Simulation summary

Compound & Case & Functional & Remark & Result \\
\hline
the reaction CHC(CF3)(O)O* → CHC(CF3)O* + O* on Ir(100) & - & rev-vdW-DF2 & not checked against measurements & reaction energy (each species adsorbed separately) -0.62 eV \\
HCOOH* → CHOH* + O* on Ru(10$\bar{1}$5) precovered with 0.6 cymene nm⁻² & 1.69 nm² cell, cymene: p-cymene & optB88-vdW//rev-vdW-DF2 & not checked against measurements; an adsorbed state may be short-lived; the search may have missed a lower arrangement of the layer & reaction energy (each species adsorbed separately) -0.63 eV \\
conversion of surface-bound CH$_3$CH$_2$OH to surface-bound CH$_3$CHOH and one H adatom on Rh(111) with acac preadsorbed at an areal density of 1.9 nm⁻² & 1.57 nm² cell, acac: acetylacetonate & rev-vdW-DF2 & not checked against measurements & reaction energy (each species adsorbed separately) 0.22 eV \\
Ge(110) with a full layer of F, one on each top Ge atom & etch step F(g) → F (on the site's own Ge), with the surface's Ge-Ge (the named bond) parted (the first reaction of F• near the Ge-Ge chain bond of (*Ge)(*GeF)GeF2; once the site has reacted with 1 F2), 1.36 nm² cell & RPBE//r2SCAN+rVV10 & not checked against measurements & reaction energy (from the separated reactants to the product) -2.78 eV \\
the reaction Al(CH3CH(CH2)CH3)F* → AlF* + CH3CH(CH2)CH3* on Al-terminated NiAl(100) & - & rev-vdW-DF2 & this method puts whole depositions too far uphill & reaction energy (each species adsorbed separately) -0.39 eV \\